Simulation summary

Al2NiSr (space group R3m), (11-20) surface plane, 6.3 Å film by GGA-PBEsol => work function φ 3.3 eV
Ag2AsSe3 (space group Imm2), (010) surface, 12.0 Å film by HSE (remark: doubtful) => work function φ 5.6 eV
LaP2Rh2 (space group P4/nmm), (100) surface plane, 6.2 Å film by GGA-PBEsol => work function φ 3.9 eV
MoPd5, thin (10-10)-oriented layer, about 8 Å thick ({11-20} on the underlying hexagonal axes), with Ag for the outermost Pd by WC => work function φ 4.3 eV
Co2Ni3Pt4 (space group C2/m), (100) surface plane, 12.2 Å film by r²SCAN => work function φ 5.1 eV
Ba2Pt3, thin (110)-oriented layer, about 7 Å thick, with Pd for the outermost Pt by GGA-PBEsol => work function φ 3.0 eV
Sn2YZn (space group P4/nmm), (100) surface plane, 8.6 Å film by HSEsol => work function φ 4.0 eV
CN2NbTa2 (space group P3m1), (11-20) surface plane, 7.4 Å film by r²SCAN+SOC => work function φ 4.4 eV
GeMo3Si5 (space group Imm2), (110) surface plane, 12.2 Å film by r²SCAN+SOC => work function φ 4.5 eV
Sc8FeCu2 (space group C2/m), (110) surface, 4.5 Å film by GGA-PBEsol => work function φ 3.0 eV
InLaMgSr (space group P4mm), (110) surface plane, 5.6 Å film by r²SCAN+SOC => work function φ 2.8 eV
ReS2Se2W, atomically thin sheet by SCAN (remark: doubtful) => work function φ 4.3 eV